Calculated properties

According to vdW-DF2, phenol adsorbed on bare CoSi2(111), ending in a Si-Co-Si trilayer (molecular adsorbate, areal density 0.91 nm⁻²) (remark: not checked against measurements) has an adsorption energy (negative if bound) of 0.60 eV.
At the RPBE-D3//r2SCAN+rVV10 level, SiMe3F adsorbed on α-cristobalite SiO2(101) with 4.9 single silanols per nm² (molecular adsorbate, areal density 0.61 nm⁻²) (remark: the same calculation in r2SCAN+rVV10 missed its lab check) shows an adsorption energy (negative if bound) of -0.49 eV.